GGA-PBEsol predicts that the calcium bismuth oxide CaBi₂O₄ (space group Cmcm, #63) has a calculated minimum direct energy gap of 1.363 eV.

PET-OMat-S (machine-learned potential) gives Mn2PtNi (space group Pmmm) a Voigt–Reuss–Hill shear modulus of 56.26 GPa, a VRH-averaged elastic modulus E of 148.7 GPa, a Poisson's ratio νH in the Hill approximation of 0.321, a vL (polycrystal) of 4.394 km s⁻¹, a speed of sound (shear waves, polycrystal) of 2.255 km s⁻¹ and a Debye characteristic temperature from elastic data of 314.7 K.